gaseous Mg2(C8H11N2)2(tBu)2 in the saturated vapor over solid Mg2(C8H11N2)2(tBu)2 (C8H11N2 has SMILES CC(C)N=Cc1ccc[n-]1), molecular crystal, SG P-1, 1 f.u./primitive cell by rev-vdW-DF2 (remark: this method missed its lab check on differences between like compounds; melting and decomposition are ignored; this method overstates metal-organics' vapor pressures, on average over tenfold; this functional's sublimation energies depend on the pseudopotentials) => mole fraction (at the temperature where the vapor pressure is 1 Torr) 0.089
gaseous GaC4Cl2H10N in the saturated vapor over solid Ga2(NHtBu)2Cl4, molecular crystal, space group P21/c, 2 formula units per primitive cell by rev-vdW-DF2 (remark: this method missed its lab check on differences between like compounds; melting and decomposition are ignored; this method overstates metal-organics' vapor pressures, on average over tenfold; a very soft mode may overstate the entropy and pressure; this functional's sublimation energies depend on the pseudopotentials) => mole fraction (at the temperature where the vapor pressure is 1 Torr) 9.9e-07
gaseous MgC18H40N2Si2 in the saturated vapor over solid Mg2(C9H20NSi)4 (C9H20NSi has SMILES C[Si](C)(C)[N-]C1CCCCC1), molecular crystal, SG P-1, 1 f.u./primitive cell by rev-vdW-DF2 (remark: this method missed its lab check on differences between like compounds; melting and decomposition are ignored; this method overstates metal-organics' vapor pressures, on average over tenfold; a very soft mode may overstate the entropy and pressure; this functional's sublimation energies depend on the pseudopotentials) => mole fraction (at the temperature where the vapor pressure is 1 Torr) 1
gaseous AlC4Cl2H10N in the saturated vapor over solid Al2(NHtBu)2Cl4, molecular crystal, space group P21/c, 2 formula units per primitive cell, hypothetical packing copied from the Ga analogue by rev-vdW-DF2 (remark: this method missed its lab check on differences between like compounds; melting and decomposition are ignored; this method overstates metal-organics' vapor pressures, on average over tenfold; a very soft mode may overstate the entropy and pressure; this functional's sublimation energies depend on the pseudopotentials) => mole fraction (at the temperature where the vapor pressure is 1 Torr) 3.2e-10
gaseous CdBr2 in the saturated vapor over solid CdBr2, layered structure, space group R-3m, 1 formula unit per primitive cell by PBE0-D4//rev-vdW-DF2 (remark: the same calculation in rev-vdW-DF2 missed its lab check on differences between like compounds; melting and decomposition are ignored; the volume may be wrong, to judge by measurements) => mole fraction (at the temperature where the vapor pressure is 1 Torr) 1
gaseous HgI2 in the saturated vapor over solid HgI2, layered structure, space group P42/nmc, 2 formula units per primitive cell by rev-vdW-DF2 (remark: this method missed its lab check on differences between like compounds; melting and decomposition are ignored; the volume may be wrong, to judge by measurements; this functional's sublimation energies depend on the pseudopotentials) => mole fraction (at the temperature where the vapor pressure is 1 Torr) 1